crystal	case	theory	remark	area share of the (011) faces [%]
Wulff shape of polar orthorhombic (Pca21) HfO2	polar axis c, bare, built from the faces (001), (010), (011), (100), (101), (110), (111)	r²SCAN+rVV10	not checked against measurements	2